Calculated properties

compound & case & functional & remark & quadrupole coupling C_Q of ¹⁷O [MHz] \\
\hline
amorphous In-Ga-Zn oxide (In:Ga:Zn = 2:2:1) & O atom (bonded to 2 In and 1 Ga; 3.12 Å from the defect) at interstitial H (charge -1; as a hydroxyl; nearest metals Ga at 2.3 Å, Ga at 2.8 Å, In at 2.9 Å, Zn at 2.9 Å and In at 3.3 Å) & LAK on r2SCAN geometries & such values missed their lab check; a learned potential made the glass; metals trap two of the electrons, and in HSE06 such forms are almost never as stable as charge +1; includes a lasting rearrangement of the glass & 3.71 \\